Calculated properties

optB88-vdW//rev-vdW-DF2 gives an adlayer of CHC on Al/Cu-terminated η2-CuAl(001) (axes b < c < a) (1.23 nm² cell) (remark: not checked against measurements; the surface itself rearranges; at best metastable in rev-vdW-DF2; may be far too high, as forms that rebuild the surface were set aside) an average formation energy per adsorbate with respect to CH$_{4}$ and H$_{2}$ gases, 12.2 adsorbates/nm² of 3.96 eV.
optB88-vdW//rev-vdW-DF2 gives an adlayer of dmap on Al-terminated Ni2Al3(10-11) (1.21 nm² cell, dmap: 1-dimethylamino-2-propoxide) (remark: not checked against measurements) an average formation energy ΔE$_{form}$ per adsorbed species at 0.8 adsorbates/nm², with gaseous CH$_{4}$, H$_{2}$O, NH$_{3}$ and H$_{2}$ as references of 1.70 eV, an average formation energy ΔE$_{form}$ per adsorbed species at 1.7 adsorbates/nm², with gaseous CH$_{4}$, H$_{2}$O, NH$_{3}$ and H$_{2}$ as references of 1.76 eV, an average formation energy ΔE$_{form}$ per adsorbed species at 2.5 adsorbates/nm², with gaseous CH$_{4}$, H$_{2}$O, NH$_{3}$ and H$_{2}$ as references of 2.01 eV, an average formation energy ΔE$_{form}$ per adsorbed species at 4.1 adsorbates/nm², with gaseous CH$_{4}$, H$_{2}$O, NH$_{3}$ and H$_{2}$ as references of 2.59 eV and an average formation energy ΔE$_{form}$ per adsorbed species at 5.0 adsorbates/nm², with gaseous CH$_{4}$, H$_{2}$O, NH$_{3}$ and H$_{2}$ as references of 2.96 eV.